Calculated properties

HSE06 predicts that Zn2FeP2O8 in P-1 has a high-frequency dielectric constant of 2.79, an index of refraction (n) of 1.67, a birefringence magnitude of 0.011, a reflectance in the transparent region below the gap of 0.063 and an electronic polarizability volume of 14.0 Å³ per formula unit.